Simulation summary

PBEsol on HSE06 geometries run on monoclinic HfO2 [P21/c], W on Hf's site next to a vacancy of O, charge 0, spin 1, on the O site with 4 Hf at a mean 2.20 Å, about C1 symmetry, nucleus: Hf with 6 O at 2.06 to 2.19 Å, 3.32 Å from the atom with the most spin (remark: hardly checked against measurements for such a metal; the isotropic part lacks core polarization) finished: ¹⁷⁷Hf Fermi contact hyperfine interaction = -11.0 MHz, ¹⁷⁷Hf anisotropic hyperfine parameter b (A∥ = a + 2b) = -0.84 MHz